Simulation summary

Compound  Symmetry  Functional  Remark  Result  expt.
monolayer CdBr2 stacked on monolayer PbBi2Te4  -  r2SCAN+rVV10  -  interfacial binding energy (Eb) 10.7 meV Å⁻²; interlayer distance 3.64 Å; interface dipole -0.0425 eV  -
Ru3Pt/a-Al2O3 stack  -  r2SCAN  a learned potential made the glass; this method failed a lab check: effective work function on HfO₂  eWF 4.88 eV  -
AlGa3N4(010) (Cm) [wurtzite (11-20)] on top of Gd3GaO6(110) (Cmc2_1)  -  r2SCAN+rVV10 with HSE06 band edges  4f levels left out  hole barrier from AlGa3N4 into Gd3GaO6 1.03 eV; electron barrier from Gd3GaO6 into AlGa3N4 -0.561 eV  -
R-3m GaGeTe(0001) on P21/m Zn3Mo2O9(001)  -  r2SCAN+rVV10  -  separation work 0.336 J/m^2; minimum distance across the interface d_min 3.02 Å; interface dipole -0.650 eV  -
R-3m Bi2Se3(0001) on I4/mcm CsN3(101), fit 2  -  r2SCAN+rVV10  -  separation work 0.180 J/m^2; minimum distance across the interface d_min 3.12 Å; interface dipole 0.216 eV  -
SiGe(110) with a VSi2 overlayer  -  r2SCAN  -  interfacial energy γ 1.75 J/m^2  -
Cu(111) (Fm-3m) deposited on CoSi2(111) (Fm-3m)  -  r2SCAN+rVV10  -  separation work 3.17 J/m^2; minimum distance across the interface d_min 2.21 Å; Φ(Cu) − Φ(CoSi2) -0.258 eV  -
MoSe2(0001) (P6_3/mmc) on top of BN(0001) (P6_3/mmc), lattice match 2  -  r2SCAN+rVV10 with HSE06 band edges  -  hole barrier from MoSe2 into BN 1.47 eV; electron barrier from BN into MoSe2 -2.65 eV  -
junction between InGaP (In content 50%) and In0.1875Al0.75Ga0.0625As0.5625P0.4375 on GaAs(001)  -  HSE06 + SOC  -  electron barrier from In0.5Ga0.5P into In0.1875Al0.75Ga0.0625As0.5625P0.4375 -0.0610 eV; hole barrier from In0.5Ga0.5P into In0.1875Al0.75Ga0.0625As0.5625P0.4375 0.109 eV; calculated band gap Eg of In0.5Ga0.5P 1.94 eV; calculated band gap Eg of In0.1875Al0.75Ga0.0625As0.5625P0.4375 1.99 eV  -
MnF2(100) (P4_2/mnm) deposited on SrBiO3(010) (P2_1/c)  -  r2SCAN+rVV10  -  separation work 1.44 J/m^2; minimum distance across the interface d_min 1.95 Å; interface dipole 0.833 eV  -
C2/m BiS2(10-1) on Pm-3m BaSnO3(100)  -  r2SCAN+rVV10 with HSE06 band edges  -  hole barrier from BiS2 into BaSnO3 1.86 eV; electron barrier from BaSnO3 into BiS2 0.697 eV  -
Ba2NF(10-14) (R-3m) on top of InGaP2(001) (P-4m2) [zincblende (100)]  -  r2SCAN+rVV10 with HSE06 band edges  -  hole barrier from Ba2NF into InGaP2 0.393 eV; electron barrier from InGaP2 into Ba2NF 0.451 eV  -
ScPO4(100) (I4_1/amd) on top of InP(110) (F-43m)  -  r2SCAN+rVV10 with HSE06 band edges  -  hole barrier from ScPO4 into InP -3.44 eV; electron barrier from InP into ScPO4 1.88 eV  -
BeTe(110) with an Al overlayer  -  r2SCAN  -  interfacial energy γ 0.703 J/m^2  -
Au(111) (Fm-3m)/Se(10-10) (P3_121) stack  -  r2SCAN+rVV10 with HSE06 band edges  this method failed a lab check: a barrier's change between two metals on one substrate  n-type Schottky barrier height 0.603 eV; p-type Schottky barrier height 0.972 eV  Au on Se (amorphous): Schottky barrier for holes = 0.85 eV (internal photoemission); Au on Se (α-monoclinic): Schottky barrier for electrons = 1.3 eV
Nb(100) (Im-3m)/Sr3GeO(010) (Pnma) stack  -  r2SCAN+rVV10 with HSE06 band edges  this method failed a lab check: a barrier's change between two metals on one substrate  n-type Schottky barrier height 0.638 eV; p-type Schottky barrier height 0.0192 eV  -
Pt3In7  Im-3m  r2SCAN  -  calculated density 10.74 g/cc; energy relative to competing phases 14 meV/atom; cohesive energy 3.92 eV/atom; density of states at the Fermi level 0.19 per eV per atom  -
junction between SiGe (Ge content 46.875%) and SiSn (Sn content 3.125%) on Si0.5Ge0.5(001)  -  HSE06 + SOC  -  electron barrier from Si0.53125Ge0.46875 into Si0.96875Sn0.03125 -0.337 eV; hole barrier from Si0.53125Ge0.46875 into Si0.96875Sn0.03125 0.205 eV; calculated band gap Eg of Si0.53125Ge0.46875 0.955 eV; calculated band gap Eg of Si0.96875Sn0.03125 0.824 eV  -
I4/mmm In(110) on Pm-3m TbMg(110), fit 4  -  r2SCAN+rVV10  -  separation work 2.04 J/m^2; minimum distance across the interface d_min 2.99 Å; Φ(In) − Φ(TbMg) 0.418 eV  -
P31c Si3N4(10-10) on R-3m KErS2(10-14)  -  r2SCAN+rVV10 with HSE06 band edges  4f levels left out  hole barrier from Si3N4 into KErS2 -0.649 eV; electron barrier from KErS2 into Si3N4 2.30 eV  -
Cr(110) on Nb-ended Nb2AlC(0001) (211 MAX structure)  -  r2SCAN+rVV10  -  ideal work of separation (W_sep) 4.58 J/m^2; W_adh (upper limit 2 × metal surface energy) 4.58 J/m^2; interfacial distance 2.42 Å  -
Pnma PtSi(011) on Fm-3m InTe(100)  -  r2SCAN+rVV10  -  separation work 1.04 J/m^2; minimum distance across the interface d_min 2.57 Å; Φ(PtSi) − Φ(InTe) 0.585 eV  -
single-layer Bi2Te3/Ru(11-20) interface  -  r2SCAN+rVV10 with HSE06 band edges  the sheet didn't stay whole; this method failed a lab check: a barrier's change between two contacts, against spectra  p-type Schottky barrier height 1.26 eV  -
CaZn2  Imma  r2SCAN  -  calculated density 4.59 g/cc; energy relative to competing phases -35 meV/atom; cohesive energy 1.99 eV/atom; density of states at the Fermi level 0.47 per eV per atom  -